Si-Si oxidation in Si(SiH₃)F₂-SiH₃ (Si cluster model) by aqueous H₂O₂ + HCl, 3 further explicit waters, etchant at 1 mol/L, its parts already together, multistep oxidation by PBE0-D3(BJ)/SMD//B3LYP-D4 (remark: this method missed its lab check; the change with temperature is unreliable) => decadic logarithm of the Eyring–Polanyi rate per bond in s⁻¹ at 80 °C with the pre-formed etchant complex at 1 mol dm⁻³ 1.0
gas-phase reaction MoOF4 + cyclo[NHSiH2NHSiH2] → MoO(NHSiH2NHSiH2F)F3, second reactant: a molecular model of a silazane ring of two Si; surface modeled: silicon nitride by r2SCAN-D4//ωB97X-D3(BJ) (remark: not checked against measurements; a structure keeps a stray imaginary mode) => singlet TS enthalpy relative to isolated reactants (T = 298 K) -36.4 kJ mol⁻¹
near-interface O vacancy in SiO₂/Si(111), 3.8 Å into the amorphous SiO2 from interface 2, at a site bonded to 2 Si by hybrid DFT (HSE06) (remark: one site in one model) => M_tot (spin) for charge state 0 0.00 μB, R_min(Si-Si) across the vacancy (charge 0) 2.55 Å
amorphous oxide of Ga and Zn in the atomic ratio 1:5, Ga atom (neighbours O at 1.80, 1.83, 1.84 and 1.89 Å; nearest metal Zn at 2.69 Å; 7.51 Å from the defect) at an O vacancy holding one H (charge 0; as H on metal; the missing O was bonded to 1 Ga and 3 Zn; nearest metals Ga at 1.7 Å, Zn at 2.2 Å, Zn at 2.3 Å, Zn at 2.7 Å and Zn at 3.3 Å) by LAK on r2SCAN geometries (remark: not checked against measurements; a learned potential made the glass; it may ionize in a larger cell; the isotropic part lacks core polarization; this form is never the stable one in HSE06) => A_iso(⁶⁹Ga) 48.1 MHz, gallium-69 principal hyperfine value of least magnitude 46.0 MHz, intermediate-magnitude principal value of the ⁶⁹Ga hyperfine tensor 46.1 MHz, principal ⁶⁹Ga hyperfine coupling constant of largest magnitude 52.3 MHz
β-Si3N4 (P63/m), C on N's site next to a vacancy of N, charge +1, spin 1/2, on the N site with 3 Si at a mean 1.74 Å and the N site with 3 Si at a mean 1.74 Å, about C1 symmetry, nucleus: Si with 2 N at 1.74 Å and 1 C at 1.85 Å, 1.85 Å from the atom with the most spin by PBEsol on HSE06 geometries (remark: this charge is never the stable one; the isotropic part lacks core polarization) => isotropic part of the ²⁹Si hyperfine tensor 28.1 MHz, ²⁹Si dipolar hyperfine coupling T (A∥ = a_iso + 2T) 0.90 MHz
zinc blende SiGe, P_Si–Hᵢ pair, an ordered alloy, in its lowest form at each charge by hybrid DFT (HSE06) (remark: not checked against measurements) => hydrostatic strain-induced shift in formation energy for charge state q = 0 at ΔV/V = -1.5% 10 meV, hydrostatic strain-induced shift in formation energy for charge state q = 0 at ΔV/V = +1.5% -13 meV, change in defect formation energy at -2% biaxial strain in the (001) plane, most favorable orientation, charge state 0 7 meV, change in defect formation energy at +2% biaxial strain in the (001) plane, most favorable orientation, charge state 0 -32 meV, change in defect formation energy at -1% strain under uniaxial stress along [110] for charge state 0, most favorable orientation -7 meV, change in defect formation energy at +1% strain under uniaxial stress along [110] for charge state 0, most favorable orientation -17 meV
amorphous In-Ga-Zn oxide (In:Ga:Zn = 1:3:2), O atom (neighbours Ga at 1.91 Å (which has 4 O), Ga at 1.95 Å (4 O), Zn at 2.01 Å (4 O), In at 2.29 Å (5 O); 2.62 Å from the defect) at an O vacancy (charge 0; the missing O was bonded to 2 In, 1 Ga and 1 Zn; nearest metals In at 1.4 Å, Ga at 1.6 Å, In at 2.5 Å, Zn at 2.6 Å and Ga at 3.7 Å), 1 eV broadening, energy scale calibrated to ZnO's measured peak by LAK with a full core hole on r2SCAN geometries (remark: not checked against measurements; a learned potential made the glass) => O K-edge absorption cross section at the 1st of 3 peaks 0.98 Mb, oxygen K-edge photoabsorption cross section at peak 2 of 3 1.28 Mb, σ_peak (O K-edge XAS, peak 3 of 3) 0.35 Mb
the reaction CH3CH2CH* → CH3CH2C* + H* on Si-terminated tetragonal MoSi2(112) by harmonic transition-state theory on RPBE//rev-vdW-DF2 => log10(kf/s⁻¹) at 200 °C 5.4, log10(kf/s⁻¹) at 300 °C 6.8, log10(kf/s⁻¹) at 400 °C 7.7, log10(k_rev/s⁻¹) at 300 °C, per site at unit coverages 3.6
fifth transition state in the aqueous cleavage of the Si-N bond of Si(NH2)3-N(SiH3)2 (a cluster model of silicon nitride) by water (helped by H3PO4), 3 further explicit waters, etchant at 1 mol/L, associative path; at this point: H transfer by ωB97M-V/SMD//B3LYP-D4 => Si-N WBO (bond to leaving group) 0.53, IAO charge on the central Si atom 1.71 e, IAO charge q(N) of the leaving atom -1.21 e
cubic In₂O₃ (space group Ia-3) in which W replaces 3.12% of the In atoms (9.5×10²⁰ cm⁻³), periodic array of neutral dopants, site beside 6 O, at the undoped r2SCAN lattice, site symmetry 2, no spin-orbit coupling by LAK on r2SCAN geometries (remark: the same calculation in HSE06 missed its lab check; another form is close in energy, and other methods may prefer it) => EF − E_VBM 3.127 eV, absorption-edge blueshift 1.218 eV, electron optical mass 0.408 m0, bare free-carrier plasmon energy 1.80 eV
aqueous equilibrium [SiO2(OH)2]²⁻ + C2H5NO2 + H2O ⇌ [Si(C2H4NO2)(OH)5]²⁻, ligand, in any protonation state: glycinate by ωB97M-V/C-PCM//B3LYP-D4 with no outer waters (remark: not checked against measurements, and ωB97M-V/SMD's mean absolute error on binding constants is 8.1 log units) => log Keq at 25 °C 5.5
single Mo adatom on the Ta_0.75Ag_0.25 top layer of Ta(110) by DFT (PBEsol) (remark: not checked against measurements; the added element's arrangement is assumed) => adatom migration barrier for hopping in the most favorable direction 1.178 eV, adatom–surface atom exchange barrier, Eex 0.717 eV